Simulation summary

[r²SCAN] NaAsN2 [I-42d]: mass per unit volume = 4.18 g/cm^3, energy above the convex hull of competing phases = 161 meV atom⁻¹, E_coh per atom = 3.49 eV/atom
[r²SCAN] Bi2IrO5 [C2/c]: mass per unit volume = 10.48 g/cm^3, energy above the convex hull of competing phases = 34 meV atom⁻¹, E_coh per atom = 4.37 eV/atom, electronic DOS g(EF) = 0.21 per eV per atom
[r²SCAN] YPdGe [Imm2]: mass per unit volume = 7.63 g/cm^3, energy above the convex hull of competing phases = -51 meV atom⁻¹, E_coh per atom = 5.08 eV/atom, electronic DOS g(EF) = 0.36 per eV per atom
[r²SCAN] ZrVZn [Imm2]: mass per unit volume = 6.86 g/cm^3, energy above the convex hull of competing phases = 27 meV atom⁻¹, E_coh per atom = 4.13 eV/atom, electronic DOS g(EF) = 0.74 per eV per atom
[r²SCAN] CaIn2TiO6 [R3]: mass per unit volume = 5.63 g/cm^3, energy above the convex hull of competing phases = 88 meV atom⁻¹, E_coh per atom = 5.42 eV/atom
[r²SCAN] KBa3Sr4Ta2V6O24 [R-3m]: mass per unit volume = 6.35 g/cm^3, E_coh per atom = 6.18 eV/atom, electronic DOS g(EF) = 0.35 per eV per atom
[r2SCAN+rVV10] HgZn3Se3S [Cm]: mass per unit volume = 5.99 g/cm^3, energy above the convex hull of competing phases = 28 meV atom⁻¹, E_coh per atom = 2.81 eV/atom
[r2SCAN+rVV10] Ge2TeS6 [C2221]: mass per unit volume = 3.08 g/cm^3, energy above the convex hull of competing phases = 76 meV atom⁻¹, E_coh per atom = 3.42 eV/atom
[r²SCAN] V7Tc7Ni3Al4B14 [Amm2], no spin: mass per unit volume = 7.06 g/cm^3, E_coh per atom = 6.14 eV/atom, electronic DOS g(EF) = 0.452 per eV per atom
[r²SCAN] ordered MnSe0.5S0.5 [P-6m2]: mass per unit volume = 4.99 g/cm^3, energy above the convex hull of competing phases = 35 meV atom⁻¹, E_coh per atom = 3.98 eV/atom
[r²SCAN] LaCd2 [P6/mmm]: mass per unit volume = 7.53 g/cm^3, energy above the convex hull of competing phases = -41 meV atom⁻¹, E_coh per atom = 2.44 eV/atom, electronic DOS g(EF) = 0.69 per eV per atom
[r²SCAN] SrZn2AsP [P3m1]: mass per unit volume = 5.03 g/cm^3, energy above the convex hull of competing phases = 5 meV atom⁻¹, E_coh per atom = 3.02 eV/atom
[r²SCAN] CuAl3O6 [R32]: mass per unit volume = 4.58 g/cm^3, energy above the convex hull of competing phases = 28 meV atom⁻¹, E_coh per atom = 5.78 eV/atom
[r²SCAN] Na3TbHfO5 [P2/c]: mass per unit volume = 6.28 g/cm^3, energy above the convex hull of competing phases = 16 meV atom⁻¹
[r²SCAN] BaGa2GeTe5 [P-1]: mass per unit volume = 5.07 g/cm^3, energy above the convex hull of competing phases = 26 meV atom⁻¹, E_coh per atom = 3.28 eV/atom, electronic DOS g(EF) = 0.01 per eV per atom
[r²SCAN] Be2GeON2 [Cmc2_1]: mass per unit volume = 4.40 g/cm^3, energy above the convex hull of competing phases = 55 meV atom⁻¹, E_coh per atom = 5.43 eV/atom